DFT results

Calculations on the reaction Ru(cymene)(chd) → Ru(cymene)* + chd* (Ru(cymene)(chd) = (1,3-cyclohexadiene)(p-cymene)ruthenium) at a full inhibitor layer of aniline (bound by aniline → C6H6N* + ½ H2; 4.5 per nm²) on TiN (100), bare (1.78 nm² cell) with r²SCAN+rVV10 (remark: not checked against measurements; a surface atom is drawn up, over an unknown barrier; from a constrained structure, not a true saddle) yield a TS energy relative to separated reactants of 5.47 eV and an E$_{TS}$ − E$_{IS}$, with the adsorbed state as initial state (IS) of 6.10 eV.
With optB88-vdW//r²SCAN+rVV10, we obtain for a full inhibitor layer of trimethoxy(phenyl)silane (bound by SiPh(OMe)3 + H* → SiC8H11O2* + CH4O) on amorphous Al2O3 with 7.2 OH per nm² (1.11 nm² cell, 1.8 molecules per nm²) (remark: r2SCAN+rVV10 missed its lab check on layers' densities and losses; one patch of a glass that a learned potential made; sensitive to the site; the full layer is bonded otherwise than a lone molecule; the slab has a lower form) an average reaction energy per molecule of -1.25 eV.
With rev-vdW-DF2//r²SCAN+rVV10, we obtain for the reaction [C7H5O2]* + HfCl4 → Cl* + [C7H5O2]HfCl3* at a full inhibitor layer of benzoic acid (bound by PhCOOH → C7H5O2* + ½ H2; 5.4 per nm²), less one molecule per cell, on bare Cu(111) (1.48 nm² cell) (remark: not checked against measurements; the top may be a constrained point on the way into the layer) a TS energy relative to separated reactants of 0.93 eV.
With rev-vdW-DF2//r²SCAN+rVV10, we obtain for the reaction Mo(cht)(CO)2* + H2 → Mo(cht)(CO)2(H2) (which leaves the surface) on AlN(0001), with NH2 on three in four of the top Al atoms and NH3 on the rest, carrying the product of Mo(cht)(CO)3 → Mo(cht)(CO)2* + CO (1.00 nm² cell) (remark: not checked against measurements; a higher saddle may lie on the way; an unconfirmed saddle; the polar slab has an unscreened field) an E$_{TS}$ − E$_{IS}$, with the adsorbed state as initial state (IS) of 0.65 eV and a TS energy relative to separated reactants of 0.56 eV.
With r²SCAN+rVV10, we obtain for the reaction Ru(EtCp)2 → C14H17Ru* + H* (by C-H scission; Ru(EtCp)2 = bis(ethylcyclopentadienyl)ruthenium) at a full inhibitor layer of aniline (bound by aniline → C6H6N* + ½ H2; 4.3 per nm²), less one molecule per cell, on NiAl (110), bare (0.92 nm² cell) (remark: not checked against measurements) a TS energy relative to separated reactants of 1.15 eV, an increase in TS energy caused by the inhibitor, relative to the uninhibited surface, each at its best site of 1.30 eV and a reaction energy to the adsorbed products, relative to the separated reactants of -0.13 eV.
With rev-vdW-DF2//r²SCAN+rVV10, we obtain for bis(cyclopentadienyl)cobalt adsorbed on a full inhibitor layer of bis(dimethylamino)dimethylsilane (bound by SiMe2(NMe2)2 → SiC6H17N2* + ½ H2; 1.9 per nm²), less one molecule per cell, on Ru(0001) (clean surface) (1.57 nm² cell) (remark: not checked against measurements) an adsorption energy of the intact molecule, negative when bound of -1.10 eV.
With transition-state theory on r²SCAN+rVV10, we obtain for the reaction Ru(acac)2(CO)2 → Ru(acac)(CO)2* + acac* (Ru(acac)2(CO)2 = bis(acetylacetonato)dicarbonylruthenium) on hydroxylated monoclinic ZrO2(-111), with 4.5 bridging OH per nm² (1.33 nm² cell, gas at 10 Pa) (remark: this method missed its lab check on sticking probabilities; a higher saddle may lie on the way) a log10 of the backward rate constant (s⁻¹) at 250 °C of -0.8.
Calculations on the reaction Mo(NtBu)2(NMe2)* + H2 → MoH(NtBu)(NHtBu)(NMe2)* on β-Si3N4(0001) with 6.0 OH and 6.0 NH per nm², carrying the product of O-H* + Mo(NtBu)2(NMe2)2 → O-Mo(NtBu)2(NMe2)* + HNMe2 (1.50 nm² cell) with r²SCAN+rVV10 (remark: the precursor's own reaction is doubtful; the slab has a lower form) yield a d$_{TS}$(H–N) of the bond formed in the reaction of 1.29 Å, a d$_{TS}$(Mo–H) of the bond formed in the reaction of 1.86 Å, a H-H distance at the transition state, for a bond that the reaction breaks of 1.12 Å and a lower bound on ν$_{imag}$ of the transition state of 1264 cm^-1.
With optB88-vdW//r²SCAN+rVV10, we obtain for the reaction [C6H5N]H* + Hf(NMe2)4 → [C6H5N]Hf(NMe2)3* + HNMe2 (Hf(NMe2)4 = tetrakis(dimethylamido)hafnium) at a full inhibitor layer of aniline (bound by aniline → C6H6N* + H*; 1.4 per nm²) on dried non-crystalline SiO$_2$ featuring exposed, strained Si sites and free OH groups at an areal density of 1.4 nm⁻² (1.45 nm² cell) (remark: not checked against measurements; a higher saddle may lie on the way; an unconfirmed saddle; one patch of a glass that a learned potential made; the slab has a lower form) a TS energy relative to separated reactants of -0.62 eV and an E$_{TS}$ − E$_{IS}$, with the adsorbed state as initial state (IS) of 1.46 eV.
With transition-state theory on ωB97M-V//r²SCAN+rVV10, we obtain for the reaction O-H* + HfCpCl3 → O-HfCl3* + CpH (HfCpCl3 = trichloro(cyclopentadienyl)hafnium) at a full inhibitor layer of aniline (bound by aniline + OH* → C6H6N* + H2O; 4.2 per nm²), less one molecule per cell, on a-HfO$_2$ slab with 6.7 surface OH per nm² (1.19 nm² cell, gas at 10 Pa) (remark: not checked against measurements; one patch of a glass that a learned potential made; with estimated vibrations) a common logarithm of the forward reaction rate coefficient (per second, from the adsorbed state) at 250 °C of -1.5.
Calculations on the reaction CHO2* + H2 → HCOOH + H* at a full inhibitor layer of HCOOH (bound by HCOOH → CHO2* + ½ H2; 7.2 per nm²) on Mo(110) (clean surface) (1.54 nm² cell, gas at 10 Pa) with transition-state theory on r²SCAN+rVV10 (remark: this method missed its lab check on layers' densities and losses; a lower path may exist; the saddle may be that of another motion) yield a log10 of the net rate per site in s⁻¹ at 150 °C, for this reaction in the absence of competing ones of -14.5, a log10 of the net rate per site in s⁻¹ at 250 °C, for this reaction in the absence of competing ones of -11.0, a log10 of the net rate per site in s⁻¹ at 350 °C, for this reaction in the absence of competing ones of -8.7 and a log10 of the net rate per site in s⁻¹ at 450 °C, for this reaction in the absence of competing ones of -7.1.
Calculations on the reaction Ru(tmm)(CO)3 → RuC7H6O3* (in which the surface's O-H bond parts; Ru(tmm)(CO)3 = tricarbonyl(trimethylenemethane)ruthenium) at a full inhibitor layer of butanethiol (bound by BuSH + OH* → C4H9S* + H2O; 5.8 per nm²), less one molecule per cell, on hydroxylated hexagonal La$_2$O$_3$(0001) (10.0 OH/nm²) (1.20 nm² cell) with rev-vdW-DF2//r²SCAN+rVV10 (remark: not checked against measurements; other bonds change too; the slab has a lower form; the surface has many forms, and lower ones may exist) yield a reaction energy to the adsorbed products, relative to the separated reactants of 1.70 eV.
Calculations on the reaction Ru(EtCp)2 → Ru(EtCp)* + EtCp* (Ru(EtCp)2 = bis(ethylcyclopentadienyl)ruthenium) on bare Ir(111) (1.02 nm² cell, gas at 10 Pa) with transition-state theory on rev-vdW-DF2//r²SCAN+rVV10 (remark: this method missed its lab check on sticking probabilities; a higher saddle may lie on the way; crowded by its periodic images) yield a log10 of the backward rate constant (s⁻¹) at 250 °C of 4.2 and a decadic logarithm of the reaction probability per incident molecule at 250 °C of 0.0.
Calculations on the reaction Si2Cl6 → Si2Cl5* + Cl* at a full inhibitor layer of butanethiol (bound by BuSH → C4H9S* + ½ H2; 6.1 per nm²), less one molecule per cell, on W(110) (clean surface) (1.48 nm² cell) with r²SCAN+rVV10 (remark: not checked against measurements; other bonds change too; the inhibitors move aside, over an unknown barrier; the reference layer relaxed to a lower form) yield a reaction energy to the adsorbed products, relative to the separated reactants of -0.55 eV.
With r²SCAN+rVV10, we obtain for the reaction C3H9Si* + H2 → C3H10Si + H* at a full inhibitor layer of (dimethylamino)trimethylsilane (bound by SiMe3(NMe2) + H* → SiC3H9* + C2H7N; 2.8 per nm²) on model of the native oxide film on cobalt, wurtzite CoO(0001) with bridging OH at a surface density of 5.7 nm⁻² (1.40 nm² cell) (remark: this method missed its lab check on layers' densities and losses) a TS energy relative to separated reactants of 1.47 eV, a largest barrier from any local minimum along the path of 1.41 eV, a reaction energy to the adsorbed products, relative to the separated reactants of 0.96 eV, a reaction energy from the separated reactants to the separated products of 1.72 eV and a product desorption energy of 0.75 eV.
With transition-state theory on optB88-vdW//r²SCAN+rVV10, we obtain for the reaction Mo(cht)(CO)2* + H2 → Mo(cht)(CO)(H2)* + CO on Si(100)-(2×1), with one H on each dimer atom, carrying the product of Mo(cht)(CO)3 → Mo(cht)(CO)2* + CO (1.18 nm² cell, gas at 10 Pa) (remark: not checked against measurements; the saddle may be that of another motion; with estimated vibrations) a common logarithm of the forward reaction rate coefficient (per second, from the adsorbed state) at 250 °C of -4.8.